PdAu2In [F-43m] was studied in HSE06 (remark: without LO-TO splitting), where its highest phonon wavenumber at q = 0 (without LO–TO splitting) equals 142 cm⁻¹.